Within LAK on r²SCAN geometries, an In atom (bonded to 5 O and 1 H; to 5 O without the defect; 2.00 Å from the defect) at interstitial H (charge -1; as H on metal; nearest metals In at 1.8 Å, In at 2.0 Å, Ga at 2.8 Å, In at 3.0 Å and Ga at 3.7 Å) in amorphous oxide of In and Ga in the atomic ratio 3:1 (remark: such values missed their lab check, which had only other elements; a learned potential made the glass; usually not the lowest form at this charge) is found to have a C_Q (e²qQ/h) of ¹¹⁵In of 276 MHz.
Within r²SCAN+rVV10, non-defect Ga-O bond near the interface of a-In3GaZn2O8 covered by a-Al2O3 (0.4 Å into the amorphous Al2O3 from interface 1, total charge 0, reaction: Ga-O + NH3 → Ga-NH2 + H-O) (remark: one path at one site in one model; the products have a lower arrangement; not checked against measurements) is found to have a FS energy referenced to the separated reactants, neutral site and gas-phase NH3 of 1.31 eV.
Within r²SCAN+rVV10, wurtzite GaN doped with 16.7% In on the cation sites ((0001) film at 0% biaxial strain, one quasi-random Ga40In8N48 cell) is found to have a calculated density of 6.351 g/cc, an effective polar phonon frequency perpendicular to c of 536 cm-1 and an effective polar phonon frequency parallel to c of 512 cm-1.
Within r²SCAN+rVV10, the reaction O-H* + SiPh(OMe)3 → O-SiPh(OMe)2* + MeOH (first ligand exchange) on amorphous SiO2 surface with an OH density of 4.1 nm⁻² (1.45 nm² cell) (remark: not checked against measurements; one patch of a glass that a learned potential made) is found to have an adsorption energy before reaction, E(adsorbed) − E(separated) of -1.46 eV, an energy change on going from the separated reactants to the separated products of -0.93 eV, an E_rxn at the most stable site found (separated products vs. separated reactants) of -1.02 eV, an E_rxn with the gaseous product still adsorbed, relative to the separated reactants of -1.34 eV and a product desorption energy of 0.41 eV.
the Mn_Ti–V_O defect complex at the 180° (100) domain wall in tetragonal PbTiO3 (with a and b clamped to SrTiO3, charge 0, defect at (0.5, 0.5, 0.5) and (0.5, 0, 0.5) of the non-polar parent's cell, one defect per 65 Å² of wall) was studied in PBEsol on r²SCAN+rVV10 geometries (remark: not checked against measurements), where its domain-wall binding energy of the defect (positive = bound) equals 0.417 eV and its absolute difference in defect energy between the two domains equals 0.001 eV.
Within ωB97M-V//ωB97X-D3(BJ), the electron-attachment-induced cleavage of vapor-phase TeHBr into neutral TeBr and the atomic hydrogen anion (remark: not checked against measurements) is found to have a thermodynamic threshold energy at 0 K of 1.76 eV.
wurtzite-structure AlN containing 4.17 at.% lithium and 4.17 at.% vanadium relative to total cations (stress-free, one quasi-random Al44Li2V2N48 cell, uniform polarization reversal through the layered hexagonal structure) was studied in DFT (LDA) (remark: the same calculation in r2SCAN+rVV10 missed its lab check; real films switch at far lower fields), where its ideal coercive field from the steepest point of the switching energy profile, forward equals 21.0 MV/cm and its intrinsic E_c from the steepest slope of the path (backward) equals 19.3 MV/cm.
Within DFT-PBEsol, wurtzite GaN doped with 50% Sc on the cation sites (stress-free, one quasi-random Ga24Sc24N48 cell, uniform polarization reversal through the layered hexagonal structure) is found to have a P_sp (half the switching charge along c) of 101.3 μC/cm2.
Within HSE06-D3(BJ)//r²SCAN+rVV10, MoOCl4 adsorbed on 4H-SiC(0001) with each outermost Si atom capped by a single OH (0.98 nm² cell) (remark: not checked against measurements; an electron probably moves on adsorption; its electronic state is in doubt; on the hexagonally stacked one of this polytype's two terraces) is found to have a molecular E_ads, negative for exothermic adsorption of -0.64 eV.
transition state 2 for aqueous-phase rupture of the Ga–O bond by F⁻ in a Ga(OH)2(H2O)-OGa(OH)2(H2O) cluster representing Ga2O3 (3 further explicit waters, etchant at 1 mol/L, a path on which the metal first binds the new group; at this point: Ga-O breaks) was studied in ωB97M-V/SMD//B3LYP-D4, where its Wiberg bond index of the Ga–O bond to the leaving group equals 0.12, its IAO charge on the central Ga atom equals 1.36 e and its IAO charge on the leaving O equals -0.89 e.
Within optB88-vdW//rev-vdW-DF2, CHCHCO* dissociation to CCHCO* + H* at the (0001) surface of ruthenium (remark: not checked against measurements) is found to have a reaction energy at infinite separation of the adsorbed species of -0.15 eV.
Within LAK on r²SCAN geometries, an O atom (bonded to 1 In, 1 Ga and 1 Zn; 3.86 Å from the defect) at interstitial H (charge -1; as a hydroxyl; nearest metals Ga at 2.4 Å, Zn at 2.7 Å, Ga at 2.8 Å, Zn at 2.8 Å and Zn at 3.0 Å) in a-InGaZnO (In:Ga:Zn = 3:1:1) (remark: such values missed their lab check; a learned potential made the glass; it may ionize in a larger cell; metals trap two of the electrons, and in HSE06 such forms are almost never as stable as charge +1; includes a lasting rearrangement of the glass) is found to have a ¹⁷O C_Q of 3.70 MHz.
dissociation of adsorbed IrH into adsorbed Ir and adsorbed H on Al/Ir-terminated IrAl(110) was studied in harmonic transition-state theory on optB88-vdW//rev-vdW-DF2 (remark: the same calculation in rev-vdW-DF2 missed its lab check on barriers), where its lg(k_fwd/s⁻¹) at 200 °C equals 12.7, its lg(k_fwd/s⁻¹) at 300 °C equals 12.8, its lg(k_fwd/s⁻¹) at 400 °C equals 12.8 and its log10(k_rev/s⁻¹) at 300 °C, per site at unit coverages equals 11.5.
Within r²SCAN+rVV10, wz-ZnO with Ga and compensating vacancies on 4.17% and 2.08% of the cation lattice sites, respectively (stress-free, one quasi-random Zn45Ga2O48 cell) is found to have a (Z*_11 + Z*_22)/2 of Zn, mean, with axis 3 along c of 2.08 e, a mean Born dynamical charge of Zn along [0001] or [001] (c axis) of 2.13 e, a (Z*_11 + Z*_22)/2 of Ga, mean, with axis 3 along c of 2.76 e, a mean Born dynamical charge of Ga along [0001] or [001] (c axis) of 2.83 e, a (Z*_11 + Z*_22)/2 of O, mean, with axis 3 along c of -2.07 e and a mean Born dynamical charge of O along [0001] or [001] (c axis) of -2.11 e.
Within r²SCAN+rVV10, a Hf atom (bonded to 4 N, and to O of the surface) of intact adsorbed Hf(NMe2)4 on OH-terminated amorphous InGaZnO4 (6.9 OH nm⁻²) (coverage 0.86 per nm²) (remark: one small patch, and a learned potential made the glass; the surface is metastable, as it has a lower form) is found to have a shortest Hf–N bond of 2.02 Å, a maximum Hf–N bond length of 2.26 Å, a Hf–O(surf) bond length of 2.16 Å and a vertical distance above the highest heavy atom of the adsorbate-free surface of 1.1 Å.
Within r²SCAN-D4//PBE0-D3(BJ), the gas-phase reaction ScCl3(NHMe2) → ScCl3 + HNMe2 (remark: not checked against measurements) is found to have a BDE at 298 K of 170.7 kJ/mol.
The etch step (*Ge)2(*GeH)SiH + H(g) → (*Ge)(*GeH)SiH2 + *Ge• (H• breaking the Si-Ge back bond, from the Si side; Ge in place of three of the site's Si neighbours) on Si(100)-(2×1) slab fully H-capped at the dimers, one H per dimer atom (1.18 nm² cell) was studied in rev-vdW-DF2//r²SCAN+rVV10 (remark: not checked against measurements), where its E(product) − E(separated reactants) equals -1.28 eV.
Within transition-state theory on optB88-vdW//r²SCAN+rVV10, the reaction Mo(NtBu)2(NMe2)2 → Mo(NtBu)2(NMe2)* + NMe2* (Mo(NtBu)2(NMe2)2 = bis(tert-butylimido)bis(dimethylamido)molybdenum) at a full inhibitor layer of 3-hexyne (bound by hexyne → C6H9* + ½ H2; 3.4 per nm²), less one molecule per cell, on bare W(110) surface (1.48 nm² cell, gas at 10 Pa) (remark: not checked against measurements; a higher saddle may lie on the way; a product has no bond to the surface, and might desorb; other bonds change too; the inhibitors move aside, over an unknown barrier; with estimated vibrations) is found to have a log₁₀ of the net reaction rate per surface site (s⁻¹) at 150 °C, side reactions ignored of -40.0, a log₁₀ of the net reaction rate per surface site (s⁻¹) at 250 °C, side reactions ignored of -33.7 and a log₁₀ of the net reaction rate per surface site (s⁻¹) at 350 °C, side reactions ignored of -29.3.
Within rev-vdW-DF2 on r²SCAN+rVV10 geometries, one Li atom on suspended single-layer 1H-WSe2 with two adjacent Se2 double vacancies, each an empty column (remark: not checked against measurements; assumes that the spin changes freely) is found to have an out-of-plane migration barrier through the layer from the landing site of 1.23 eV.
Within ωB97M-V/SMD//B3LYP-D4 with no outer waters, [Cu(C5H5N)(H2O)2]⁺(aq) (distorted T-shaped, singlet, ligand bound by 1 ring N; ligand, in any protonation state: pyridine) is found to have a Wiberg bond index (WBI) for Cu–N(ligand ring) of 0.26, a WBI_min(Cu–OH2) of 0.07 and a Cu–H₂O Wiberg bond order (highest value) of 0.16.
Within HSE06 (partly with r²SCAN force constants) + T-matrix and Boltzmann transport, phosphorus vacancies in cubic GaP (charge +1, no free-carrier scattering) (remark: the same calculation in r2SCAN missed its lab check on dopants that give free carriers; the defect's scattering is probably a little low; a lower structure may have been missed; this charge state may not be the stable one; rough, as an atom is too loosely held to be harmonic) is found to have a phononic thermal conductivity at room temperature with 1 × 10¹⁷ defects per cubic centimeter of 112 W/m-K, a κ_L at room temperature with 1 × 10¹⁸ defects/cm³ of 97.0 W/m-K, a κ_ph (T = 300 K, n_def = 1 × 10¹⁹ cm⁻³) of 59.0 W/m-K and a lattice heat conductivity for 1 × 10²⁰ defects per cubic centimetre at room temperature of 24.7 W/m-K.
W-doped Σ13 (431)[-111] symmetric tilt grain boundary in bcc Mo (substituting on the most compressed Mo site, one solute atom per 1.01 nm²) was studied in DFT-r2SCAN (remark: this method missed its lab check), where its segregation energy relative to a substitutional site in bulk Mo (negative = favorable segregation) equals 0.11 eV.
one N atom replacing one O atom in amorphous In-Ga-Zn oxide (In:Ga:Zn atomic ratio 1:1:2) (at an O site originally bonded to Zn at 1.97 Å, Zn at 2.07 Å, In at 2.13 Å, In at 2.29 Å) was studied in HISS (remark: a learned potential made the glass; not checked against measurements, and a related check on crystals missed; one site in one model), where its (+/-) thermodynamic transition level below the conduction band edge equals 1.38 eV and its (+/-) thermodynamic transition level above the valence band edge equals 1.96 eV.
the reaction MoO3(g) + e⁻ → MoO2⁺(g) + O(g) + 2e⁻ was studied in PBE0-D3(BJ)//ωB97X-D3(BJ) (remark: not checked against measurements), where its thermodynamic threshold energy at 0 K equals 14.39 eV.
Within CCSD(T)//PBE0-D3(BJ), the gas-phase reaction [Pb(NMe2)2]2 → 2 Pb(NMe2)2 (remark: not checked against measurements) is found to have a ΔH_diss(298 K) of 154.1 kJ/mol.
Substitutional Pd on the Zn site in zincite (ZnO) (net spin 3 μB at charge +1 and 2 μB at charge 0) was studied in DFT-HSE06 (remark: such values missed their lab check), where its emission FWHM at 0 K for electron capture in charge state +1 equals 0.39 eV.
Within r²SCAN+rVV10//rev-vdW-DF2, an adlayer of EtCp on Co/Si-terminated CoSi(100) (1.17 nm² cell) (remark: not checked against measurements; the slab's lower magnetic state isn't used) is found to have an average formation energy per adsorbed species at 0.9 per square nanometre, relative to CH4 and H2 in the gas phase of 6.35 eV, an average formation energy per adsorbed species at 1.7 per square nanometre, relative to CH4 and H2 in the gas phase of 6.37 eV, an average formation energy per adsorbed species at 2.6 per square nanometre, relative to CH4 and H2 in the gas phase of 6.80 eV, an average formation energy per adsorbed species at 3.4 per square nanometre, relative to CH4 and H2 in the gas phase of 6.99 eV, an average formation energy per adsorbed species at 4.3 per square nanometre, relative to CH4 and H2 in the gas phase of 7.39 eV and an average formation energy per adsorbed species at 5.1 per square nanometre, relative to CH4 and H2 in the gas phase of 7.71 eV.
Within ωB97X-D3(BJ), gaseous MoF5Cl (name: chloropentafluoromolybdenum) is found to have a Mo partial atomic charge (Hirshfeld) of 1.06 e, a Hirshfeld partial charge on each fluorine atom of -0.19 e and a Cl partial atomic charge (Hirshfeld) of -0.10 e.
O_i defect in amorphous In-Ga-Zn oxide, cation ratio In:Ga:Zn = 2:1:3 (at a site where it rests at charge 0 as a peroxide ion, with O bonded to Ga at 1.91 Å, In at 2.38 Å, and O bonded to Zn at 2.01 Å, Zn at 2.02 Å, Zn at 2.15 Å, Fermi level at the conduction band minimum, against ½O2) was studied in DD-PBE0 (remark: a learned potential made the glass; not checked against measurements, and a related check on crystals missed; one site in one model; includes a lasting rearrangement of the glass), where its E_f (q = -2) equals -1.29 eV.
the gas-phase bond fission of WCl3(OH) yielding WCl2(OH) + Cl was studied in PBE0-D3(BJ)//ωB97X-D3(BJ) (remark: not checked against measurements), where its BDE(0 K) equals 3.77 eV.
Within PBE0-D3(BJ)//ωB97X-D3(BJ), the gas-phase dissociation GeF4(PH3) → GeF4 + PH3 (remark: not checked against measurements) is found to have a BDE(0 K) of 0.15 eV.
a Si dangling bond (backed by two Si and one O) near the interface of HfO2/SiO2 on Si(001) (0.6 Å into the Si from interface 1, the upper (001) face of Si against SiO2, total charge 0, reaction: Si-H + HCl → Si-Cl + H2) was studied in r²SCAN+rVV10 (remark: one path at one site in one model; not checked against measurements), where its activation energy of the forward reaction equals 2.60 eV.